Computed values

MgZnS2 (P4/mmm) was studied in DFT (LDA), where its formation energy equals -1.2 eV/atom.
ZrGeSn2S4Se4 (P3m1, No. 156) was studied in LAK (remark: doubtful: it includes the strain energy of another functional's geometry), where its formation energy equals -0.6 eV/atom.
Nb2CGa MAX phase (P6_3/mmc, No. 194) was studied in DFT-r2SCAN, where its formation energy equals -0.6 eV/atom.
Within DFT-PBE, Tb2Mn3Ni9As7 (P-6) is found to have a formation energy of -0.6 eV/atom.
Ca2ZnH6 (I4/mmm) was studied in PET-OMAD-S (machine-learned potential), where its formation energy equals -0.4 eV/atom.
AgSe (C2/c, No. 15) was studied in PW91 (remark: doubtful: it relaxed to a cell whose proportions differ from the given one's by over 8%), where its formation energy equals 0.0 eV/atom.
Within WC, MoWSi2C4 (P3m1, No. 156) (P3m1 atomic arrangement with 10% mixed pairs) (remark: doubtful: it includes the strain energy of another functional's geometry) is found to have a formation energy of 0.2 eV/atom.
ordered Sn0.3Si0.7 (R3m, No. 160) was studied in TPSS (remark: doubtful: it includes the strain energy of another functional's geometry), where its formation energy equals 0.2 eV/atom.